Simulation summary

Calculations on lutetium bismuth selenide (Lu3BiSe2) (P-3m1) with HSE06 with spin-orbit coupling yield a spin–orbit lowering of the HSE06 gap E_g of 0.00 eV. Calculations on platinum sulfide (Pt5S4) (P21/c) with DFT-r2SCAN yield an average volume per atom of 16.9 Å^3/atom. With DFT-r2SCAN, we obtain for LiNO3 (R-3c) a G-modulus of 31 GPa and a Young modulus of 76 GPa. With DFT-HSE06, we obtain for strontium scandium oxide (SrSc2O4) (Cmcm) a computed min. direct gap of 4.58 eV. With r2SCAN+U, without spin-orbit coupling, averaged at 300 K, over all directions, we obtain for MnO3Ti-I an average hole effective mass of 6.35 m_0. With r2SCAN+rVV10, we obtain for Ag2GeHgTe4 (I-4) an incompressibility of 46 GPa. Calculations on Bi2GeO5 (Cmc21) with the study of doping limits (r2SCAN, against HSE06's band edges) yield an E_C − E_F at the n-type doping limit of 0.67 eV. Calculations on chalcopyrite AgGaSe2 with the study of doping limits (r2SCAN+rVV10, against HSE06's band edges) yield an E_C − E_F at the n-type doping limit of 0.42 eV and a p-type pinning energy relative to the VBM of -0.23 eV. With DFT-r2SCAN, we obtain for lutetium aluminum tungsten oxide (Lu17Al6WO36) (P1) a ΔE_f of -3.58 eV per atom. With r2SCAN+rVV10, we obtain for the intermetallic NiAgSn2 (10-10) surface (P-3m1) (no spin) a surface energy σ of 1.19 J/m2. With DFT-r2SCAN, we obtain for samarium yttrium oxide (SmY15O24) (C2) an incompressibility of 148 GPa. Calculations on intermetallic Zr3Ru4Ga (P4/mmm) with DFT-PBEsol yield an average volume per atom of 16.0 Å^3/atom.